4H-silicon carbide, interstitial Zr atom (Zr$_{\mathrm{i}}$), in the lowest-energy configuration along its migration path | PBEsol (remark: not checked against measurements) | lowest principal value of the elastic dipole (positive if it expands the crystal) (charge +4, Fermi level at the valence band top): 16.8 eV | middle principal value of the elastic dipole (positive if it expands the crystal) (charge +4, Fermi level at the valence band top): 36.6 eV | highest principal value of the elastic dipole (positive if it expands the crystal) (charge +4, Fermi level at the valence band top): 36.6 eV